HSE06 predicts that a Ba2MnB2O6(100) slab (C2/m, monoclinic) (12.5 Å slab) (remark: not the ground state) has a net magnetization of 0.5 μB/atom.
PBEsol predicts that Br substituting for S (site 6 of 7) in MgZn7S7Se (P3m1) (1 in 21) has a calculated max. energy gap near E_F of 1.219 eV and a calculated energy separation between the highest filled and lowest empty states of 0.000 eV.
HSE12 predicts that RuPt4Pd (P4/mmm, tetragonal) has a calculated E_gap of 0.0 eV.
WC gives MgZrAl (P-62m) a DOS within ~0.2 eV of E_F of 0.544 states/eV per atom.
HSE06 predicts that a neutral Sn vacancy (site 1 of 2) in Sn2F3Cl (P213) (24-atom cell) has an avg. 1NN radial relaxation around the defect (+ outward, − inward) of -0.059 Å and a max. displacement of host atoms of 1.270 Å.
PBEsol predicts that a GdRu2B2(001) slab (Fddd, orthorhombic) (9.7 Å slab) has a DOS within ~0.2 eV of E_F of 0.265 states/eV per atom, a spin polarisation near the Fermi level of 2.49 % and a largest on-site spin moment of 6.949 μ_B.
r2SCAN+D3(BJ) predicts that substitutional Ge on the In site (Ge(In)) (site 4 of 4) in In4Se3S (Pmm2, orthorhombic) (sublattice concentration 1/16) (remark: doubtful: the moment doesn't fit the electron count, so bands are partly filled on this k-mesh) has a net spin magnetisation per cell of 0.556 μ_B and a largest on-site spin moment of 0.086 μ_B.
LDA predicts that SrCaPtAu (F-43m, cubic) has a formation energy per atom of -0.8 eV per atom.
r2SCAN+rVV10 gives substitutional Rh on the W site (Rh(W)) in huanzalaite (MgWO4) (sublattice concentration 1/8) (remark: doubtful: it includes the strain energy of another functional's geometry) an energy of substitution of 8.3 eV.
HSE06 predicts that Si substituting for Al in CsAlSe2 (Ama2) (1 in 8) has a calculated max. energy gap near E_F of 1.774 eV, a calculated energy separation between the highest filled and lowest empty states of 1.154 eV, a net spin magnetisation per cell of 1 μ_B and a largest on-site spin moment of 0.189 μ_B.
HISS predicts that Hf3Nb3B4 (Amm2) has a DOS within ~0.4 eV of E_F of 0.464 states/eV per atom and a mixing energy relative to Nb3B2 and Hf3B2 in the P4/mbm structure of 11.50 meV atom⁻¹.
HSEsol gives K2CdCl2Br2 (I4/mmm, tetragonal) a calculated E_gap of 3.9 eV.